First-principles data

Pd8AuIn2 [C2/m], (110) surface, 7.7 Å film by PET-MAD-S 1.6 (machine-learned potential) -> surface energy 1.6 J/m²
tetragonal Pt2 Sr1 Zn4(100) slab [P4₂/mnm], 11.5 Å thin film by GAM (remark: doubtful: it includes the strain energy of another functional's geometry) -> surface energy 1.1 J/m²
tetragonal Ba2 O4 Ta1(001) slab [I4/mmm], 19.9 Å thin film by SevenNet-0 (machine-learned potential) -> surface energy 0.1 J/m²
Sr2FeReO6 [I4/m], (100) surface, 11.0 Å film by PET-OMat-S (machine-learned potential) -> surface energy 0.9 J/m²
rhombohedral As1 B4 P2 Sb1(112̄0) slab [R3m], 8.4 Å thin film by DFT (PBEsol) -> surface energy 1.5 J/m²
monoclinic Ga2 N7 Sc5(100) slab [C2/m], 9.8 Å thin film by MACE-MPA-0 (machine-learned potential) (remark: doubtful: the cell, or its vacuum, may be too small for this result) -> surface energy 1.3 J/m²
orthorhombic Mg1 Sc1 Zr2(110) slab [Pmm2], 5.1 Å thin film by HSE06 hybrid DFT (remark: doubtful: it includes the strain energy of another functional's geometry) -> surface energy 1.3 J/m²
tetragonal Ag4 Co1 Sc5(101) slab [P4/mmm], 9.6 Å thin film by MACE-MPA-0 (machine-learned potential) -> surface energy 1.2 J/m²
LuBiO3 [Pnma], (100) surface, 6.1 Å film by HISS+SOC (remark: doubtful: it includes the strain energy of another functional's geometry) -> surface energy 0.9 J/m²
tetragonal Hf1 Rh1 Sc1 Zn1(110) slab [P4mm], 4.6 Å thin film by PET-OMat-S (machine-learned potential) -> surface energy 1.4 J/m²
tetragonal Ga3 Pt1 Sr1(100) slab [I4mm], 10.9 Å thin film by HSE06 hybrid DFT (remark: doubtful: it includes the strain energy of another functional's geometry) -> surface energy 0.9 J/m²
orthorhombic O4 Ti1 V1(010) slab [Imm2], 7.5 Å thin film by SOGGA (remark: doubtful: it includes the strain energy of another functional's geometry) -> surface energy 0.6 J/m²
NiCu2 [P-3m1], (10-10) surface, 10.8 Å film by MACE-MPA-0 (machine-learned potential) -> surface energy 1.8 J/m²
V3Au2 [I4/mmm], (110) surface, 8.6 Å film by DFT-LDA (remark: doubtful: it includes the strain energy of another functional's geometry) -> surface energy 2.3 J/m²
CoAuCu4Sn6 [C2/m], (100) surface, 18.7 Å film by SevenNet-0 (machine-learned potential) -> surface energy 0.8 J/m²
tetragonal Co3 Cu3 Ni1(100) slab [I4mm], 3.7 Å thin film by r2SCAN meta-GGA -> surface energy 2.2 J/m²
trigonal In1 O3 Si1(112̄0) slab [P3̄1m], 9.5 Å thin film by r2SCAN meta-GGA -> surface energy 1.0 J/m²
trigonal Al1 In1 P1 Sb1(112̄0) slab [P3m1], 6.3 Å thin film by r2SCAN meta-GGA -> surface energy 0.5 J/m²
monoclinic Mo1 Ta3 W2(100) slab [P2/m], 8.4 Å thin film by r2SCAN meta-GGA -> surface energy 3.4 J/m²
tetragonal Al3 Ga2 N5(001) slab [I4/mmm], 10.3 Å thin film by DFT (PBEsol) -> surface energy 1.6 J/m²
cubic Cd1 Li2 Sb1(110) slab [Fm3̄m], 4.7 Å thin film by MACE-MPA-0 (machine-learned potential) -> surface energy 0.4 J/m²
rhombohedral Cr1 Rb1 Se2(112̄0) slab [R3m], 5.7 Å thin film by DFT (PBEsol) -> surface energy 0.5 J/m²
monoclinic Al4 Cu5 Ni1(010) slab [Cm], 6.1 Å thin film by PET-OMat-S (machine-learned potential) -> surface energy 1.4 J/m²
hexagonal Al3 Au1 Ge2 Y3(101̄0) slab [P6̄2m], 12.1 Å thin film by DFT (PBEsol) -> surface energy 1.1 J/m²